Computed values

1. CsBrCl2 in R-3m: MS2 (remark: doubtful: it includes the strain energy of another functional's geometry) E_f -1.24 eV per atom
2. Ca2PdIrIn in No. 47, (1,1) superlattice: vdW-DF-C09 (remark: doubtful: it includes the strain energy of another functional's geometry) E_f -0.59 eV per atom
3. TbYCuInC in No. 47, (3,3) superlattice: SevenNet-0 (machine-learned potential) E_f -0.28 eV per atom
4. Ti2In in No. 63: DFT-r2SCAN E_f -0.21 eV per atom
5. NbAl in P4/mmm: DFT-PBEsol E_f -0.28 eV per atom
6. Ru2Al3 in No. 139: DFT-HSE06 E_f -0.90 eV per atom
7. NaRhSe2 in No. 166: LAK (remark: doubtful: it includes the strain energy of another functional's geometry) E_f -0.82 eV per atom
8. La2Co2NiPt in No. 53, (2,2) superlattice: DFT-r2SCAN (remark: doubtful: it includes the strain energy of another functional's geometry) E_f -0.32 eV per atom
9. RhPt2Ga2 in No. 65: DFT-r2SCAN E_f -0.57 eV per atom
10. Sn3Pb3S2Te4 in Pm: DFT-r2SCAN E_f -0.42 eV per atom
11. AgGa3As2Se2 in No. 115: PET-MAD-S 1.6 (machine-learned potential) E_f -0.48 eV per atom
12. Pd5Pt5Ru2 in No. 51, (2,2) superlattice: DFT-PBEsol E_f 0.06 eV per atom
13. sodium titanium disulfide (NaTiS2) in No. 164: mBEEF (remark: doubtful: it includes the strain energy of another functional's geometry) E_f -1.49 eV per atom
14. Pd3Ag2Sb in No. 65: PET-MAD-S 1.6 (machine-learned potential) E_f -0.24 eV per atom
15. In4AlBP2Bi4 in No. 21, (1,1) superlattice: DFT-PBEsol E_f 0.17 eV per atom
16. La2Pd4Sb2AsP in P-4m2, 1 + 1 superlattice: DFT (LDA) (remark: doubtful: it includes the strain energy of another functional's geometry) E_f -0.97 eV per atom
17. Cu4TiGeSe6 in No. 8: PET-MAD-S 1.6 (machine-learned potential) E_f -0.49 eV per atom
18. Mg2SiGeO6 in Amm2, 2 + 2 superlattice: DFT-PBEsol E_f -2.44 eV per atom
19. Hf3Ti3Te4Se2 in No. 155, (1,1) superlattice: optB88-vdW (remark: doubtful: it includes the strain energy of another functional's geometry) E_f -0.73 eV per atom
20. Ag4SbBi in F-43m: AM05 (remark: doubtful: it includes the strain energy of another functional's geometry) E_f 0.08 eV per atom
21. Sr2LiAgIn4Sn2 in No. 39, (2,2) superlattice: DFT-r2SCAN E_f -0.46 eV per atom
22. TiTaRe4 in No. 216: TM (remark: doubtful: it includes the strain energy of another functional's geometry) E_f -0.11 eV per atom
23. Rb6TeSe5 in P31m: PET-OMat-S+D3(BJ) (machine-learned potential) E_f -0.92 eV per atom
24. Co2Cu in No. 139: SevenNet-0 (machine-learned potential) (remark: doubtful: it relaxed to a cell whose proportions differ from the given one's by over 8%) E_f 0.06 eV per atom
25. GaAlO3 in R3c: MACE-MPA-0 (machine-learned potential) E_f -2.58 eV per atom
26. TiCu3 in No. 59: DFT-PBEsol E_f -0.11 eV per atom
27. La2NiPtGe4 in No. 38, (1,1) superlattice: DFT-HSE06 E_f -0.95 eV per atom
28. NbPd2 in No. 71: TPSS E_f -0.44 eV per atom
29. InB2 in No. 191: OFR2 E_f 0.47 eV per atom
30. Cu2AuGaS4 in No. 121: MACE-MPA-0 (machine-learned potential) E_f -0.29 eV per atom
31. HfRhPdAg in Pmmm: DFT (LDA) (remark: doubtful: it includes the strain energy of another functional's geometry) E_f -0.65 eV per atom
32. Gd3InO in Pm-3m: DFT-HSE06 (remark: doubtful: it includes the strain energy of another functional's geometry) E_f -1.42 eV per atom